With DFT (r2SCAN), we obtain for a defect pair of an O self-interstitial and a Ge atom occupying a Si lattice site in alpha-quartz silica (space group P3₂21) (q = -2) (remark: such values missed their lab check) an initial-state ΔEB(O 1s) w.r.t. perfect crystal (one atom at r = 3.0 Å from defect center, higher-valued of 2 site types at this r) of -1.69 eV, an oxygen 1s initial-state core-level shift (CLS) in binding energy with respect to the pristine crystal, for the one atom with the lower value among 2 inequivalent types 3.2 Å from the center of the defect of -2.36 eV, an initial-state ΔEB(O 1s) w.r.t. perfect crystal (one atom at r = 3.2 Å from defect center, higher-valued of 2 site types at this r) of -1.70 eV, an initial-state O 1s core-level binding energy shift relative to the pristine crystal for an atom 3.3 Å from the defect center of -1.59 eV, an oxygen 1s initial-state core-level shift (CLS) in binding energy with respect to the pristine crystal, for the one atom with the lower value among 2 inequivalent types 4.0 Å from the center of the defect of -2.62 eV and an initial-state ΔEB(O 1s) w.r.t. perfect crystal (one atom at r = 4.0 Å from defect center, higher-valued of 2 site types at this r) of -1.94 eV.